## clean Pt(111), one impact of a neutral 6.8 eV Xe atom, incident at 45° from the normal, on a line that passes 0.97 Å from Pt at the top and 1.34 Å from Pt at the top, slab at 0 K
r2SCAN molecular dynamics results
remark: not checked against measurements; one trajectory, not a mean
reflected Xe kinetic energy: 3.85 eV
kinetic energy of reflected xenon normalised to its impact energy (E/E$_0$): 56.6 %
θ$_f$ (scattered Xe, from normal): 52 deg
θ$_{scat}$ of reflected Xe (measured from the incident direction): 84 deg